Computed values

At the r2SCAN level, Li4Zn5 (I4/mmm) shows a volumetric mass density of 4.609 g/cm³, a mean nearest-neighbour distance of 2.586 Å, a unit cell dimension a of 7.888 Å, a unit cell dimension c of 4.108 Å and an avg. NN distance at the Li site (12 neighbors) of 2.729 Å.
At the r2SCAN level, tetragonal NiRuAl3 (I4mm) shows a volumetric mass density of 6.127 g/cm³ and a mean nearest-neighbour distance of 2.510 Å.
At the r2SCAN level, trigonal VCo4Si5 (P3m1) shows a volumetric mass density of 5.589 g/cm³, a mean nearest-neighbour distance of 2.291 Å, a unit cell dimension a of 3.628 Å, a unit cell dimension c of 11.13 Å and an avg. NN distance at the Co site (8 neighbors) of 2.339 Å.
At the r2SCAN level, Ag3Cu5 (Cm) shows a volumetric mass density of 9.638 g/cm³, a mean nearest-neighbour distance of 2.561 Å, a unit cell dimension a of 17.33 Å, a lattice parameter b of 2.732 Å, a unit cell dimension c of 4.677 Å and a β angle of the conventional unit cell of 93.53 degrees.